Calculations on Hf2ZrSnSe2S6 (Cm, no. 8) with SOGGA (remark: doubtful: it includes the strain energy of another functional's geometry) yield a heat of formation of -1.18 eV atom⁻¹.

With MACE-MPA-0 (machine-learned potential), we obtain for RbK2TaSe4 (I-42m) a heat of formation of -1.11 eV atom⁻¹.